Simulation summary

wolframite-type O4WZn, (100)-plane biaxial strain: -2%; PBE (remark: doubtful); hole mass (harmonic mean over directions): 2.019 m_e
ordered W0.5Mo0.5N (No. 25), [100] axis strained by +2%, remaining dimensions unchanged; PBEsol (remark: doubtful: the average over energy may be far from the value at the Fermi level itself, and can even change the other way); density of states within about 0.2 eV of the Fermi level: 0.525 states/eV per atom
LaYAl2O6 (P4/mmm), +1.5% biaxial strain in the (001) plane; MACE-MPA-0 (machine-learned potential); volume: 11 Å³ per atom
fcc Ni, non-spin-polarized; LDA (remark: doubtful: it includes the strain energy of another functional's geometry); energy relative to the ferromagnetic start: 44.60 meV per Ni atom
1T-HfSe2 (No. 164), biaxially strained by +3% in the (0001) plane, cell otherwise fixed; PBE+D3(BJ); mean electron effective mass: 0.53 electron masses
NaMgLaMoO6 (F-43m); PET-OMat-S+D3(BJ) (machine-learned potential); longitudinal speed of sound in a polycrystal: 6.218 km/s; transverse speed of sound in a polycrystal: 2.884 km/s; elastic Debye temperature: 423.0 K
PbSiBiSb (R3m); rev-vdW-DF2; formation energy: 0.2 eV per atom
CSi (No. 12); PBEsol; density of states within about 0.4 eV of the Fermi level: 0.072 states/eV per atom
ordered Ta0.5Nb0.5N (No. 174), (0001)-plane biaxial strain: -1%; PBEsol; strain normal to the (0001) plane: 0.543 %
Pt3NiGeSi3 (Pm), at 7.5 GPa; PBEsol; volume: 14 Å³ per atom
BaO4Sn3 (No. 8); rev-vdW-DF2; mean distance from the Ba site to its 4 nearest neighbours: 2.575 Å
In4GaScN6 (Cm); PET-MAD-S 1.6 (machine-learned potential) (remark: without LO-TO splitting); highest zone-center phonon frequency: 622 cm⁻¹
ordered Mg0.375Cd0.125Hg0.5O (No. 6); PBEsol; density: 7.800 g/cm³; mean distance to the nearest neighbour: 2.046 Å; lattice constant a: 5.980 Å; lattice constant b: 3.405 Å; lattice constant c: 11.97 Å; β of the conventional cell: 102.9 °
CoNiPt2 (No. 47); LDA; density of states within about 0.2 eV of the Fermi level: 1.297 states/eV per atom; mean Fermi velocity: 2.976 10⁵ m/s; spin polarisation near the Fermi level: -34.37 %; largest spin moment on one atom: 1.778 μB
GeNa2O2 (No. 19); HSE06@PBE; calculated band gap: 3.6 eV
BrOV, two-dimensional (2D) nanosheet; PBEsol; density of states within about 0.2 eV of the Fermi level: 0.792 states/eV per atom; spin polarisation near the Fermi level: 99.61 %; largest spin moment on one atom: 1.476 μB